ScSI (P3m1) by DFT-PBE → computed minimum direct band gap 2.32 eV